crystal  symmetry  system  theory  result
BaAgSbSe3  P21/m  lead at the antimony position (PbSb), 1-in-4 replacement  SevenNet-0 (machine-learned potential)  ΔE_sub -0.5 eV
B1 TiO  -  -  PBEsol+DMFT  calculated electronic band gap 0.0 eV